Computed values

Ag2YInS4 in I-4 by DFT (LDA) (remark: doubtful) → directional harmonic mean hole mass ⟨1/m_h*⟩⁻¹ 1.594 mₑ
Mg2HfZrO6 in P4/mmm by DFT-PBEsol (remark: doubtful) → directional harmonic mean hole mass ⟨1/m_h*⟩⁻¹ 1.745 mₑ
SrPbZrTiO6 in Pmm2 by DFT-PBEsol → directional harmonic mean hole mass ⟨1/m_h*⟩⁻¹ 0.550 mₑ
CsRbPb2Br6 in P4/mmm by DFT-PBE → directional harmonic mean hole mass ⟨1/m_h*⟩⁻¹ 0.178 mₑ
CSiO4 in I4_1md, +2.4% strain applied along the [110] axis by mBJ → directional harmonic mean hole mass ⟨1/m_h*⟩⁻¹ 3.040 mₑ
SnGeSiCO8 in Imm2 by DFT-PBEsol (remark: doubtful) → directional harmonic mean hole mass ⟨1/m_h*⟩⁻¹ 3.000 mₑ
Mg3ZnTe4 in P-43m, under biaxial strain of -1% in the (111) plane by TPSS → directional harmonic mean hole mass ⟨1/m_h*⟩⁻¹ 0.373 mₑ, E_strained − E_unstrained 1.954 meV per atom, avg. in-plane stress (+ = tension) -0.692 GPa
BPO4 in I222, +1.5% strain applied along the [100] axis by PBE+D3(BJ) (remark: doubtful) → directional harmonic mean hole mass ⟨1/m_h*⟩⁻¹ 3.550 mₑ
T2-MgAl2C2 in P-3m1, -0.8% biaxial strain in the (11-20) plane by GLLB-SC (remark: doubtful) → directional harmonic mean hole mass ⟨1/m_h*⟩⁻¹ 0.697 mₑ
GaAl5P2Sb4 in Cm, +4.5% [010] uniaxial strain, lateral dimensions fixed by DFT-PBEsol → directional harmonic mean hole mass ⟨1/m_h*⟩⁻¹ 0.191 mₑ, E_strained − E_unstrained 16.62 meV per atom, axial stress under uniaxial loading (tensile positive) 4.415 GPa
PbZrO3 in P4mm, with the lattice vectors of PbTiO3 by DFT (LDA) → directional harmonic mean hole mass ⟨1/m_h*⟩⁻¹ 0.407 mₑ
Ga5P2As3 in Imm2 by DFT (LDA) → directional harmonic mean hole mass ⟨1/m_h*⟩⁻¹ 0.127 mₑ
Ge5SnN8 in Pm, -0.5% biaxial strain in the (100) plane by DFT-PBEsol (remark: doubtful) → directional harmonic mean hole mass ⟨1/m_h*⟩⁻¹ 4.275 mₑ
Ga5P2As2Sb in Cm, under biaxial strain of -1.5% in the (001) plane by DFT-PBEsol (remark: doubtful) → directional harmonic mean hole mass ⟨1/m_h*⟩⁻¹ 0.114 mₑ
Sn3SiO8 in Cmmm, under biaxial strain of +2% in the (100) plane by GLLB-SC → directional harmonic mean hole mass ⟨1/m_h*⟩⁻¹ 1.767 mₑ
zincblende AlAs in F-43m, under biaxial strain of +0.8% in the (110) plane by DFT-PBEsol → directional harmonic mean hole mass ⟨1/m_h*⟩⁻¹ 0.227 mₑ